reaction Ru(dmbd)(CO)3* + O* → Ru(dmbd)(CO)2* + CO2* on Ru(0001), dmbd: 2,3-dimethylbutadiene | r2SCAN+rVV10//rev-vdW-DF2 (remark: this method puts whole depositions too far uphill; a ligand is bound by another atom than usual) | ΔE of reaction with adsorbates at infinite separation 1.01 eV
Mo(110) with a terrace Cl coverage of 0.9 nm⁻², etch step *MoO2 + *Cl → MoO2Cl(g) (the Mo is an adatom, and takes Cl from the terrace), 1.12 nm² cell | rev-vdW-DF2//r2SCAN+rVV10 (remark: not checked against measurements) | reaction energy with the products still adsorbed 0.75 eV | reaction energy to the most stable adsorbed product state found 0.54 eV